Simulation summary

formula, space group, case, method, average electron effective mass [m₀]
Ba2ScTaO6, Pmm2, +1.5% uniaxial strain along [100], rSCAN, 0.56
trigonal InGaAlP3, P3m1, -, DFT-PBE, 0.11